First-principles data

intermetallic Ti3Cu7 in C2/m, using the Ti3Al7 cell parameters | r²SCAN | net moment 0.40 μB/atom
NpNi2Si2 in I4/mmm | PBEsol+SOC | density of states within about 0.4 eV of the Fermi level 1.501 states/eV per atom | largest spin moment on one atom 2.976 μB | largest orbital moment on one atom, in size 3.143 μB
niobium tungsten carbide (NbWC2) in Pmm2, uniaxial [100] strain of +2% | r²SCAN | longest distance from W to its first shell of neighbours 2.245 Å | mean transverse strain -0.385 %
intermetallic CrAl3 in I4/mmm, uniaxial [001] strain of -2% | GGA-PBEsol (remark: not the ground state) | lattice constant a 3.810 Å | lattice constant c 15.63 Å | density 3.892 g/cm³ | mean distance to the nearest neighbour 2.694 Å | shortest distance from Cr to its first shell of neighbours 2.694 Å | longest distance from Cr to its first shell of neighbours 2.750 Å
Mg2Mn2S3Se in Cm, +3% uniaxial strain along [001], other dimensions held | TASK | largest spin moment on one atom 4.529 μB
barium calcium manganese antimonide (BaCaMn4Sb4) in Pm, using the BaCaMn4Bi4 cell parameters | HSE | net moment 1.69 μB/atom
intermetallic Fe2AgAl3 in P4/mmm | GGA-PBEsol | bulk modulus 150 GPa
sodium ruthenium oxide (NaRuO3) in R-3m | MACE-MPA-0 (machine-learned potential) | volume 13.7 Å³/atom